Computed values

LiGe2P3 (Cc) was studied in optPBE-vdW, where its hole effective mass m<sub>h</sub>* harmonically averaged over directions equals 0.256 mₑ.